Computed values

1. VMn3Se6 (R-3), +0.8% biaxial strain in the (0001) plane: DFT-r2SCAN net magnetic moment μ 1.4 μB/atom
2. Mn2Pd3Au3 (Pmmm): DFT (LDA) net magnetic moment μ 1.1 μB/atom
3. CoRh2Se4 (C2/m), +3.6% shear strain between [001] and [010]: DFT-PBEsol net magnetic moment μ 0.1 μB/atom
4. Rh4NiCu (P3m1), [0001] axis strained uniaxially by -2.4%: SCAN+rVV10 net magnetic moment μ 0.4 μB/atom